Calculated properties

## body-centered tetragonal In(101)/cubic ZnSe(110) Schottky contact
r2SCAN+rVV10 with HSE06 band edges results
remark: this method failed a lab check: a barrier's change between two metals on one substrate
electron injection barrier: 0.987 eV
hole injection barrier: 1.35 eV
expt.: In on ZnSe: Schottky barrier for electrons 0.91 eV (300 K, n-type)

## tetragonal NbPd<sub>3</sub>(112)/cubic C(110) Schottky contact, coincidence cell 2
r2SCAN+rVV10 with HSE06 band edges results
remark: this method failed a lab check: a barrier's change between two metals on one substrate
electron injection barrier: 3.96 eV
hole injection barrier: 1.34 eV